formula & symmetry & case & expt. & method & result \\
\hline
Sb2As2OSe2S3 & P21 & - & - & r2SCAN+D4 & density 4.48 g/cm³; energy above competing phases 35 meV/atom \\
Cd3O9PbSi2 & P21/c & - & - & r2SCAN meta-GGA & density 6.40 g/cm³; energy above competing phases -2 meV/atom; cohesive energy 4.68 eV/atom \\
C3NTa5 & Cm & - & - & r2SCAN meta-GGA & density 14.77 g/cm³; energy above competing phases 71 meV/atom; cohesive energy 8.28 eV/atom; states at Fermi level 0.28 per eV per atom \\
Mg5Zn2NiO8 (magnesium zinc nickel oxide) & P4/mmm & - & - & r2SCAN+U & density 4.85 g/cm³; energy above competing phases 25 meV/atom \\
CsPd9Ag6S2 (cesium palladium silver sulfide) & P-3 & - & - & r2SCAN meta-GGA & density 8.63 g/cm³; energy above competing phases 87 meV/atom; cohesive energy 3.56 eV/atom; states at Fermi level 0.78 per eV per atom \\
rock salt AsSc & - & non-spin-polarized & AsSc (Fm-3m): cohesive energy = 945 kJ/mol, or 4.9 eV per atom (heats of formation) & r2SCAN meta-GGA & density 4.85 g/cm³; cohesive energy 5.03 eV/atom; states at Fermi level 0.107 per eV per atom \\
BrCl2In & C2/m & - & - & r2SCAN+rVV10 & density 3.96 g/cm³; energy above competing phases 0 meV/atom; cohesive energy 2.97 eV/atom \\
As2BaCa6Se7Sn2Tl2 & P-3m1 & - & - & r2SCAN+rVV10 & density 5.11 g/cm³; energy above competing phases 58 meV/atom; cohesive energy 4.22 eV/atom \\
MnV2O4 & Fd-3m & - & density = 4.76 g/cm³ (cubic spinel, pycnometry) & r2SCAN meta-GGA & density 4.83 g/cm³; energy above competing phases -36 meV/atom; cohesive energy 5.90 eV/atom \\
Al5Hf2Ir5Os5Ti2Zr & I-4m2 & - & - & r2SCAN meta-GGA & density 14.44 g/cm³; energy above competing phases 17 meV/atom; cohesive energy 7.00 eV/atom \\
Sc8Ti7N14 (scandium titanium nitride) & R-3m & - & - & r2SCAN meta-GGA & density 4.76 g/cm³; energy above competing phases 28 meV/atom; cohesive energy 6.57 eV/atom; states at Fermi level 0.34 per eV per atom \\
ramsdellite MnO2 & Pnma & - & density = 4.874 g/cm³ (ramsdellite, from unit cell) & r2SCAN+U & density 4.83 g/cm³; energy above competing phases -67 meV/atom \\
Ag2PbMgS4 (silver lead magnesium sulfide) & I-4 & - & - & r2SCAN meta-GGA & density 4.85 g/cm³; energy above competing phases 102 meV/atom; cohesive energy 3.30 eV/atom \\
Rb2KMg2F7 (rubidium potassium magnesium fluoride) & I4/mmm & - & - & r2SCAN+rVV10 & density 3.76 g/cm³; energy above competing phases 1 meV/atom; cohesive energy 4.54 eV/atom \\
Cd3GeNa2O6 & C2/m & - & - & r2SCAN meta-GGA & density 6.42 g/cm³; energy above competing phases 89 meV/atom; cohesive energy 3.69 eV/atom \\
As4GaIn3Te3Zn3 & R3 & - & - & r2SCAN+rVV10 & density 5.64 g/cm³; energy above competing phases 38 meV/atom; cohesive energy 2.96 eV/atom \\
Hf-Ga-Sn compound HfGaSn & P4/nmm & - & - & r2SCAN meta-GGA & density 9.63 g/cm³; cohesive energy 4.29 eV/atom; states at Fermi level 0.391 per eV per atom \\
Zr2Sn & Pnma & no spin & - & r2SCAN meta-GGA & density 7.46 g/cm³; cohesive energy 5.39 eV/atom; states at Fermi level 0.777 per eV per atom \\
TiSn4O6 (titanium tin oxide) & P-421c & - & - & GGA-PBEsol & density 4.77 g/cm³; energy above competing phases 38 meV/atom \\
Ba3KO10Sn2Ta & I4mm & - & - & r2SCAN meta-GGA & density 6.86 g/cm³; energy above competing phases 30 meV/atom; cohesive energy 5.58 eV/atom \\
ThSnNTe2 & P4/nmm & - & - & r2SCAN+rVV10 & density 7.86 g/cm³; cohesive energy 4.85 eV/atom; states at Fermi level 0.282 per eV per atom \\
Tm-Ni-Al compound Tm3Ni6Al2 & Im-3m & - & - & r2SCAN meta-GGA & density 8.99 g/cm³; energy above competing phases -28 meV/atom; states at Fermi level 0.47 per eV per atom \\
Cs3Sc8S12 (cesium scandium sulfide) & P2/m & - & - & r2SCAN+rVV10 & density 3.52 g/cm³; energy above competing phases 29 meV/atom; cohesive energy 5.27 eV/atom; states at Fermi level 0.28 per eV per atom \\
Pb3Ti2O7 & Pmm2 & - & - & r2SCAN+rVV10 & density 8.22 g/cm³; energy above competing phases 7 meV/atom; cohesive energy 5.63 eV/atom \\